At the r2SCAN level, LaPdPb in P6̄2m, No. 189 shows a plasma energy ħω_p of 2.17 eV, a √⟨v_F²⟩ of 3.87 ×10⁵ m/s, a ρ0 × λ of 41.3 ×10⁻¹⁶ Ω m², a min. plasma freq. of 1.81 eV, a maximum plasma frequency of 2.76 eV and a resistivity–mean free path product along the best axis of 25.2 ×10⁻¹⁶ Ω m².

At the r2SCAN level, YAg2In in Fm-3m shows a plasma energy ħω_p of 4.96 eV, a √⟨v_F²⟩ of 7.57 ×10⁵ m/s and a ρ0 × λ of 16.2 ×10⁻¹⁶ Ω m².

At the r2SCAN level, Pt₂CuB₂ in I4/mmm, No. 139 shows a plasma energy ħω_p of 5.60 eV, a √⟨v_F²⟩ of 8.72 ×10⁵ m/s, a ρ0 × λ of 14.2 ×10⁻¹⁶ Ω m², a min. plasma freq. of 3.35 eV, a maximum plasma frequency of 6.43 eV and a resistivity–mean free path product along the best axis of 10.8 ×10⁻¹⁶ Ω m².

At the r2SCAN level, Sc₅Ga₃Al in P6₃/mcm, No. 193 shows a plasma energy ħω_p of 1.98 eV, a √⟨v_F²⟩ of 2.31 ×10⁵ m/s, a ρ0 × λ of 31.9 ×10⁻¹⁶ Ω m², a min. plasma freq. of 1.71 eV, a maximum plasma frequency of 2.43 eV and a resistivity–mean free path product along the best axis of 21.5 ×10⁻¹⁶ Ω m².

According to r2SCAN, MgZr₂Au in P4mm, No. 99 has a plasma energy ħω_p of 3.94 eV, a √⟨v_F²⟩ of 5.68 ×10⁵ m/s, a ρ0 × λ of 19.2 ×10⁻¹⁶ Ω m², a min. plasma freq. of 3.88 eV, a maximum plasma frequency of 3.98 eV and a resistivity–mean free path product along the best axis of 18.6 ×10⁻¹⁶ Ω m².

At the r2SCAN level, Fe3Zn5 in Cmmm shows a plasma energy ħω_p of 5.89 eV, a √⟨v_F²⟩ of 7.20 ×10⁵ m/s, a ρ0 × λ of 12.1 ×10⁻¹⁶ Ω m², a min. plasma freq. of 5.42 eV, a maximum plasma frequency of 6.16 eV and a resistivity–mean free path product along the best axis of 10.1 ×10⁻¹⁶ Ω m².

At the r2SCAN level, MgAu5 in P-62m shows a plasma energy ħω_p of 7.58 eV, a √⟨v_F²⟩ of 12.0 ×10⁵ m/s, a ρ0 × λ of 10.6 ×10⁻¹⁶ Ω m², a min. plasma freq. of 7.23 eV, a maximum plasma frequency of 8.24 eV and a resistivity–mean free path product along the best axis of 9.23 ×10⁻¹⁶ Ω m².

According to r2SCAN, Mg₄Cu₂Zn₃ in C2/m, No. 12 has a plasma energy ħω_p of 6.40 eV, a √⟨v_F²⟩ of 9.87 ×10⁵ m/s, a ρ0 × λ of 12.7 ×10⁻¹⁶ Ω m², a min. plasma freq. of 5.52 eV, a maximum plasma frequency of 7.57 eV and a resistivity–mean free path product along the best axis of 9.40 ×10⁻¹⁶ Ω m².

According to r2SCAN, Ni₂Rh₅Pt₂ in C2/m, No. 12 has a plasma energy ħω_p of 4.83 eV, a √⟨v_F²⟩ of 3.38 ×10⁵ m/s, a ρ0 × λ of 8.24 ×10⁻¹⁶ Ω m², a min. plasma freq. of 4.43 eV, a maximum plasma frequency of 5.06 eV and a resistivity–mean free path product along the best axis of 7.67 ×10⁻¹⁶ Ω m².

According to r2SCAN+rVV10, RbUSeS in R3m, No. 160 has a plasma energy ħω_p of 0.85 eV, a √⟨v_F²⟩ of 3.15 ×10⁵ m/s, a ρ0 × λ of 242 ×10⁻¹⁶ Ω m², a min. plasma freq. of 0.21 eV, a maximum plasma frequency of 1.03 eV and a resistivity–mean free path product along the best axis of 166 ×10⁻¹⁶ Ω m².

According to r2SCAN, Y2ScGa9 in P4/mmm has a plasma energy ħω_p of 6.38 eV, a √⟨v_F²⟩ of 8.27 ×10⁵ m/s, a ρ0 × λ of 10.8 ×10⁻¹⁶ Ω m², a min. plasma freq. of 6.36 eV, a maximum plasma frequency of 6.39 eV and a resistivity–mean free path product along the best axis of 10.7 ×10⁻¹⁶ Ω m².

At the r2SCAN level, Ti₂Ni₂GeSb in I4̄2d, No. 122 shows a plasma energy ħω_p of 2.83 eV, a √⟨v_F²⟩ of 3.00 ×10⁵ m/s, a ρ0 × λ of 18.9 ×10⁻¹⁶ Ω m², a min. plasma freq. of 2.67 eV, a maximum plasma frequency of 2.91 eV and a resistivity–mean free path product along the best axis of 18.0 ×10⁻¹⁶ Ω m².

At the r2SCAN level, Pr₂Ni₁₂P₇ in P6̄, No. 174 shows a plasma energy ħω_p of 2.06 eV, a √⟨v_F²⟩ of 2.22 ×10⁵ m/s, a ρ0 × λ of 28.4 ×10⁻¹⁶ Ω m², a min. plasma freq. of 1.39 eV, a maximum plasma frequency of 2.98 eV and a resistivity–mean free path product along the best axis of 14.3 ×10⁻¹⁶ Ω m².

According to r2SCAN, Ni₃Cu in I4/mmm, No. 139 has a plasma energy ħω_p of 5.90 eV, a √⟨v_F²⟩ of 4.04 ×10⁵ m/s, a ρ0 × λ of 8.20 ×10⁻¹⁶ Ω m², a min. plasma freq. of 5.80 eV, a maximum plasma frequency of 5.96 eV and a resistivity–mean free path product along the best axis of 7.78 ×10⁻¹⁶ Ω m².

According to r2SCAN, La2In3Ga in Fmmm has a plasma energy ħω_p of 3.45 eV, a √⟨v_F²⟩ of 5.30 ×10⁵ m/s, a ρ0 × λ of 23.1 ×10⁻¹⁶ Ω m², a min. plasma freq. of 2.86 eV, a maximum plasma frequency of 3.82 eV and a resistivity–mean free path product along the best axis of 19.2 ×10⁻¹⁶ Ω m².

At the r2SCAN level, Co₅Zn₂GeB₂ in P4/mbm, No. 127 shows a plasma energy ħω_p of 2.42 eV, a √⟨v_F²⟩ of 3.35 ×10⁵ m/s, a ρ0 × λ of 31.4 ×10⁻¹⁶ Ω m², a min. plasma freq. of 2.11 eV, a maximum plasma frequency of 2.94 eV and a resistivity–mean free path product along the best axis of 22.9 ×10⁻¹⁶ Ω m².

At the r2SCAN level, AgAuZn₃ in Cmcm, No. 63 shows a plasma energy ħω_p of 6.08 eV, a √⟨v_F²⟩ of 9.52 ×10⁵ m/s, a ρ0 × λ of 13.4 ×10⁻¹⁶ Ω m², a min. plasma freq. of 5.40 eV, a maximum plasma frequency of 6.51 eV and a resistivity–mean free path product along the best axis of 12.3 ×10⁻¹⁶ Ω m².

According to r2SCAN, RhPtAuIn in F-43m has a plasma energy ħω_p of 5.15 eV, a √⟨v_F²⟩ of 9.35 ×10⁵ m/s and a ρ0 × λ of 17.4 ×10⁻¹⁶ Ω m².

At the r2SCAN level, Zr2NiIr2CuAl2 in P-4m2 shows a plasma energy ħω_p of 2.73 eV, a √⟨v_F²⟩ of 3.66 ×10⁵ m/s, a ρ0 × λ of 25.6 ×10⁻¹⁶ Ω m², a min. plasma freq. of 2.52 eV, a maximum plasma frequency of 2.82 eV and a resistivity–mean free path product along the best axis of 24.6 ×10⁻¹⁶ Ω m².

According to r2SCAN, CaPt₃Si₂ in C2/m, No. 12 has a plasma energy ħω_p of 3.85 eV, a √⟨v_F²⟩ of 5.94 ×10⁵ m/s, a ρ0 × λ of 21.0 ×10⁻¹⁶ Ω m², a min. plasma freq. of 2.60 eV, a maximum plasma frequency of 4.72 eV and a resistivity–mean free path product along the best axis of 15.3 ×10⁻¹⁶ Ω m².

According to r2SCAN, CaRh2Ga5 in Immm has a plasma energy ħω_p of 4.60 eV, a √⟨v_F²⟩ of 6.20 ×10⁵ m/s, a ρ0 × λ of 15.1 ×10⁻¹⁶ Ω m², a min. plasma freq. of 3.86 eV, a maximum plasma frequency of 5.55 eV and a resistivity–mean free path product along the best axis of 10.7 ×10⁻¹⁶ Ω m².

According to r2SCAN+rVV10, BaSrLa₂Se₄ in P2/m, No. 10 has a plasma energy ħω_p of 3.69 eV, a √⟨v_F²⟩ of 5.92 ×10⁵ m/s, a ρ0 × λ of 22.2 ×10⁻¹⁶ Ω m², a min. plasma freq. of 3.50 eV, a maximum plasma frequency of 3.79 eV and a resistivity–mean free path product along the best axis of 21.2 ×10⁻¹⁶ Ω m².

At the r2SCAN level, Sc₃Zr₂Si₃ in P6₃/mcm, No. 193 shows a plasma energy ħω_p of 2.78 eV, a √⟨v_F²⟩ of 2.64 ×10⁵ m/s, a ρ0 × λ of 18.3 ×10⁻¹⁶ Ω m², a min. plasma freq. of 2.50 eV, a maximum plasma frequency of 3.26 eV and a resistivity–mean free path product along the best axis of 13.8 ×10⁻¹⁶ Ω m².

According to r2SCAN, CoNi2Sn4 in C2/m has a plasma energy ħω_p of 4.62 eV, a √⟨v_F²⟩ of 5.33 ×10⁵ m/s, a ρ0 × λ of 13.0 ×10⁻¹⁶ Ω m², a min. plasma freq. of 3.14 eV, a maximum plasma frequency of 5.75 eV and a resistivity–mean free path product along the best axis of 8.84 ×10⁻¹⁶ Ω m².